Computed values

Ge(100)-(2×1), with one H on each dimer atom, reaction Ge-H* + SiCl4 → Ge-Cl* + SiHCl3 (ligand's swap with surface hydrogen), 1.28 nm² cell / transition-state theory on rev-vdW-DF2//r2SCAN+rVV10 (remark: not checked against measurements) / log10 of the rate constant in s⁻¹ from the adsorbed state at 300 °C: 0.7 / log10 of the rate constant in s⁻¹ from the adsorbed state at 400 °C: 2.4
amorphous SiO2 with 4.1 F per nm², etch step (*O)SiF3 + HF(g) + HF(g) → *OH + HF(g) + SiF4(g) (HF breaking the last Si-O back bond, with a second HF as the proton's relay; once the site has reacted with 2 HF), at the Si that starts bonded to F at 1.56, F at 1.57, F at 1.57 and O at 1.60 Å, whose 1.60 Å bond breaks, 1.45 nm² cell / transition-state theory on HSE06-D3(BJ)//r2SCAN+rVV10 with a ωB97M-V cluster correction (remark: r2SCAN+rVV10 missed its lab check on barriers; one patch of a glass that a learned potential made; one site of one small amorphous model; the surface is metastable, as it has a lower form) / log10 of the rate constant in s⁻¹ for reaction from the adsorbed state at 25 °C: -10.8 / log10 of the rate constant in s⁻¹ for reaction from the adsorbed state at 250 °C: -1.7 / log10 of the rate constant in s⁻¹ for reaction from the adsorbed state at 600 °C: 3.2
SnO<sub>2</sub>(110) (rutile, P4_2/mnm, clean surface), etch step *OH + *OH → *O + H2O(g) (H2O forming from OH and a neighbouring OH; once the site has reacted with 2 HCl), A<sub>cell</sub> = 1.29 nm² / transition-state theory on r2SCAN+rVV10 (remark: not checked against measurements; sensitive to the slab's thickness; the initial surface may have a lower form; the products lie above the transition state) / log₁₀ k at 25 °C (barrier crossing, k in s⁻¹): -24.6 / log₁₀ k at 250 °C (barrier crossing, k in s⁻¹): -8.2 / log₁₀ k at 600 °C (barrier crossing, k in s⁻¹): 0.5
a-Si<sub>3</sub>N<sub>4</sub> with 4.3 NH<sub>2</sub>/nm² and 4.3 NH/nm², etch step (*N)SiF3 + HCl(g) → *NH + SiClF3(g) (HCl breaking the last Si-N back bond; once the site has reacted with 2 HF), Si site, reactant r(Si-F) = 1.57, 1.58, 1.59 Å and r(Si-N) = 1.68 Å, rupture of the 1.68 Å bond, A<sub>cell</sub> = 1.16 nm² / transition-state theory on r2SCAN+rVV10 (remark: this method missed its lab check on barriers; a higher saddle may lie on the way; a proton is already shared or passed in the adsorbed state; its edge-sharing tetrahedra may be unusually reactive; one patch of a glass that a learned potential made; one site of one small amorphous model; the reference surface relaxed to a lower form; the surface is metastable, as it has a lower form) / log10 of the rate constant in s⁻¹ for reaction from the adsorbed state at 25 °C: -39.5 / log10 of the rate constant in s⁻¹ for reaction from the adsorbed state at 250 °C: -17.0 / log10 of the rate constant in s⁻¹ for reaction from the adsorbed state at 600 °C: -5.0